- ordered Si₀.₅Ge₀.₅ in Imm2: PBEsol lowest optical-branch frequency at the BZ center (negative for an imaginary mode) 94.57 cm-1
- Al₃B₃As₄Sb₂ in P3m1, (0001) biaxial strain, ε = +1.5%: SevenNet-l3i5+D3(BJ) (machine-learned potential) lowest optical-branch frequency at the BZ center (negative for an imaginary mode) 34.03 cm-1
- Ti₃Ir₂Pt in P4/mmm, (001) biaxial strain, ε = -2.4%: HSE06 lowest optical-branch frequency at the BZ center (negative for an imaginary mode) 64.40 cm-1
- Sn3Te2I2 in C2/m: r2SCAN+rVV10 lowest optical-branch frequency at the BZ center (negative for an imaginary mode) 34.17 cm-1